## Mg$_{3}$Ta$_{6}$O$_{11}$ (P-3m1)
a fit to the RPA's screening (on r²SCAN's bands) results
reciprocal screening length: 1.41 Å⁻¹

## Hg$_{2}$SnSe$_{4}$ (I-4)
a fit to the RPA's screening (on r²SCAN's bands) results
reciprocal screening length: 1.18 Å⁻¹